Simulation summary

Calculations on the reaction HfCl4 → HfCl3* + Cl* at a full inhibitor layer of 1-hexyne (bound by BuCCH → C6H9* + ½ H2; 6.3 per nm²), less one molecule per cell, on bare Ru(0001) (1.57 nm² cell, gas at 10 Pa) with transition-state theory on optB88-vdW//r²SCAN+rVV10 (remark: not checked against measurements; from a constrained structure, not a true saddle; the top may be a constrained point on the way into the layer; with estimated vibrations) yield an Arrhenius activation energy for reaction from the adsorbed state (250 °C) of 1.34 eV, a log10 of the forward rate constant from the adsorbed state (s⁻¹) at 250 °C of -1.0, a base-10 logarithm of the reverse rate coefficient in s⁻¹ at 250 °C of 12.9 and a log10 of the site-normalized forward reaction rate in s⁻¹ at 250 °C, treating the reaction as irreversible of -9.7.
With rev-vdW-DF2, we obtain for Al/Rh-terminated RhAl(110) with adsorbed AlCl a ZPE change on adsorption of 0.05 eV, a Bader charge on the adsorbate (net) of 0.92 e, an adsorption-induced work function shift Δφ for a surface area of 1.01 nm² per adsorbate of 0.31 eV and a highest unscaled harmonic adsorbate frequency ω_max of 562 1/cm.